## MgGa2WO4Se2 (space group P3m1)
r²SCAN+rVV10 results
net magnetization: 0.0 μB/atom